A (100) slab of Co-Fe compound CoFe (ca. 8 Å thick, outermost iron exchanged for platinum) was studied in DFT-PBE, where its avg. NN distance rNN equals 2.442 Å, its thickness d from the bottommost to the topmost atom equals 7.420 Å and its nearest-neighbor distance between a substituted site and the rest of the film equals 2.537 Å.